Computed values

At the ωB97X-D3(BJ) level, gaseous IrH(CO)3⁻ (doublet, anion of: tricarbonylhydridoiridium) shows a charge on the Ir atom from Hirshfeld population analysis (HPA) of -0.25 e, a charge on the H atom from Hirshfeld population analysis (HPA) of -0.10 e, a least positive net Hirshfeld charge on one coordinated CO of -0.23 e, a most positive Hirshfeld charge on a single CO ligand of -0.18 e, a Hirshfeld spin density on Ir of 0.16 and a Hirshfeld spin density on H of 0.01.